Computed values

NbTaCN [#166]
functional: PET-OMat-S (machine-learned potential)
bulk modulus B_0: 293 GPa

ordered InAl0.5Ga2.5P3Bi [#6]
functional: PET-MAD-S 1.6 (machine-learned potential)
bulk modulus B_0: 61 GPa

Sr4Ag3Ga [Pmm2], on the lattice of Sr4Zn3Ga
functional: GGA-PBEsol
bulk modulus B_0: 34 GPa

Pb4CdSe5 [#139]
functional: GGA-PBEsol
bulk modulus B_0: 53 GPa

NbGaBa2O6 [#123]
functional: MACE-MPA-0 (machine-learned potential)
bulk modulus B_0: 136 GPa

InRhZrMg [#216]
functional: LDA
bulk modulus B_0: 139 GPa

Pb4Po3Te [Pm-3m]
functional: GGA-PBEsol
bulk modulus B_0: 43 GPa

CuPt-ordered InP0.5As0.5 [#160]
functional: r²SCAN
bulk modulus B_0: 63 GPa

InHg2AgS4 [#8]
functional: PET-MAD-S 1.6 (machine-learned potential)
bulk modulus B_0: 51 GPa

Cd2Au3PdCa2 [#156]
functional: MACE-MPA-0 (machine-learned potential)
bulk modulus B_0: 59 GPa

SnAg2P2 [#164]
functional: PET-MAD-S 1.6 (machine-learned potential)
bulk modulus B_0: 78 GPa

FeNi9Pd2 [P4/mmm]
functional: PET-OMat-S (machine-learned potential)
bulk modulus B_0: 188 GPa

Mg3Cd2ZnSe6 [P3m1]
functional: PET-OMat-S (machine-learned potential)
bulk modulus B_0: 46 GPa

Ca5Sc3 [Cmmm]
functional: GGA-PBEsol
bulk modulus B_0: 26 GPa

MoIrRu3Ni3 [P-4m2]
functional: MACE-MPA-0 (machine-learned potential)
bulk modulus B_0: 268 GPa

InPdPt2Mg4 [#166], at the lattice parameters of Mg4Pt2PdAg
functional: GGA-PBEsol
bulk modulus B_0: 123 GPa

Rb5AgO2Te [P4/mmm], on the lattice of Cs5AgO2Te
functional: r²SCAN
bulk modulus B_0: 10 GPa

CdPI [#63]
functional: rVV10
bulk modulus B_0: 26 GPa

Al3NiMn2 [#123]
functional: MACE-MPA-0 (machine-learned potential)
bulk modulus B_0: 138 GPa

RuPd4IrSi3 [Amm2]
functional: r²SCAN
bulk modulus B_0: 202 GPa

Ti3Co4 [I4/mmm]
functional: PET-OMat-S (machine-learned potential)
bulk modulus B_0: 146 GPa

MnNi3La2Ge4 [#115]
functional: PET-OMat-S (machine-learned potential)
bulk modulus B_0: 96 GPa

InB4P2As3 [Imm2]
functional: GFN1-xTB (tight binding)
remark: doubtful: it relaxed to a cell whose proportions differ from the given one's by over 8%
bulk modulus B_0: 117 GPa

Pd10VNb [#12]
functional: PET-OMat-S (machine-learned potential)
bulk modulus B_0: 167 GPa